Calculations on Cd3PCl3 (Pm) with HSE yield an incompressibility of 20 GPa.

Calculations on Y2SnC (P63/mmc) with SevenNet-l3i5 (machine-learned potential) yield an incompressibility of 85 GPa.

With MACE-MPA-0 (machine-learned potential), we obtain for KCaTa2O6 (Fm-3m) (on the lattice of KBaTa2O6) an incompressibility of 142 GPa.

With SevenNet-l3i5 (machine-learned potential), we obtain for W5Mn (No. 65) an incompressibility of 273 GPa.

With CHGNet 0.3.0 (machine-learned potential), we obtain for WAs (No. 62) (lattice fixed to that of WP) an incompressibility of 419 GPa.

Calculations on Nb (Fd-3m) with GGA-PBEsol yield an incompressibility of 182 GPa. As measured, Nb (Im-3m) has a bulk modulus of 175.7 GPa (isothermal, diamond anvil cell XRD).

With PET-OMat-S (machine-learned potential), we obtain for HgInPSe (No. 160) an incompressibility of 48 GPa.

With MACE-MPA-0 (machine-learned potential), we obtain for BeZnSi2As4 (No. 5) an incompressibility of 74 GPa.

Calculations on CoAgNi4Al8 (P2/m) with MACE-MPA-0 (machine-learned potential) yield an incompressibility of 132 GPa.

With PET-OMAD-S (machine-learned potential), we obtain for Cd2SnSe3S (No. 8) (ordering with Cm symmetry, 50% of pairs unlike) an incompressibility of 31 GPa.

Calculations on MgCdHg2Te4 (No. 25) with GGA-PBEsol yield an incompressibility of 40 GPa.

Calculations on Fe3Al2Ga (No. 164) with PET-OMat-S (machine-learned potential) yield an incompressibility of 167 GPa.

Calculations on LaAsO3 (No. 160) with GGA-PBEsol yield an incompressibility of 52 GPa.

Calculations on Mg3Pt2Cd2 (No. 166) with HSE yield an incompressibility of 83 GPa.

With PET-OMat-S (machine-learned potential), we obtain for Hf2TaTiO8 (C222) an incompressibility of 171 GPa.

Calculations on MnFeF6 (R-3) (on the lattice of MnNiF6) with GGA-PBEsol yield an incompressibility of 36 GPa.

With HSE, we obtain for TaCu2Al5 (No. 139) (external pressure of 6 GPa) an incompressibility of 149 GPa.

With SevenNet-l3i5 (machine-learned potential), we obtain for Mg3HgSe4 (Pmm2) (on the lattice of Cd3HgSe4) an incompressibility of 33 GPa.

With EAM (force field), we obtain for Fe3Pt2Pd3 (No. 115) an incompressibility of 215 GPa.

With r²SCAN, we obtain for TiTe3 (P4/mmm) (on the lattice of SnTe3) an incompressibility of 31 GPa.

Calculations on HfZr5Se6 (P-62m) with r²SCAN yield an incompressibility of 104 GPa.

With PET-OMat-S (machine-learned potential), we obtain for K2PbI4 (No. 74) an incompressibility of 13 GPa.

Calculations on LiIrPb2O6 (R3) with HSE yield an incompressibility of 75 GPa.

With HSE, we obtain for Lu3Zn4Si2 (No. 189) an incompressibility of 88 GPa.